Simulation summary

1. FeCo(11-20) surface (P-6m2), t<sub>film</sub> = 7.4 Å: LDA (remark: doubtful) work function 4.4 eV